* tetragonal Hf2Ge in I4/mcm, +3% strain applied along the [110] axis: HSE06 average volume per atom 19.7 Å^3/atom
* La3Pd2Ge4 in C2/m, -1% uniaxial strain along [010]: r²SCAN average volume per atom 23.2 Å^3/atom
* trigonal K2TiN2 in P-3m1: r²SCAN average volume per atom 18.5 Å^3/atom
* trigonal Pb5CdSe3Te3 in P3m1: PBEsol average volume per atom 29.7 Å^3/atom
* tetragonal CHN in I4mm: r²SCAN+D3(BJ) (remark: doubtful: two programs disagree under rVV10) average volume per atom 12.8 Å^3/atom
* rhombohedral Sr4Te3 in R-3m, -0.8% strain applied along the [1-100] axis: r²SCAN average volume per atom 41.3 Å^3/atom
* rhombohedral Sc4RhAu2Ga in R-3m: HSE06 average volume per atom 18.7 Å^3/atom
* RuNi2Pt2Pd in P4/mmm, +1% biaxial strain in the (001) plane: PET-OMat-S (machine-learned potential) average volume per atom 13.8 Å^3/atom